Computed values

LAK predicts that rhombohedral NbZrCN in R3m (at 5 GPa) has a computed band gap of 0.00 eV.

rev-vdW-DF2 gives monoclinic MoReSe4 in Cm (ε_[100] = -1.2%, uniaxial) a computed band gap of 0.00 eV.